{"formula": "orthorhombic Ce2PdPt5Al4", "sg": "Cmmm", "xc": "DFT (PBEsol)", "volume per atom [Å^3/atom]": 17.5}
{"formula": "ZnAl2O4", "sg": "P-42m", "xc": "MACE-MPA-0 (machine-learned potential)", "elastic stiffness coefficient c44 [GPa]": 60.67, "Poisson's ratio (Voigt–Reuss–Hill average)": 0.295, "vL (polycrystal) [km s⁻¹]": 7.120, "transverse sound velocity vt of the polycrystalline aggregate [km s⁻¹]": 3.837, "Debye temperature (elastic) [K]": 555.0}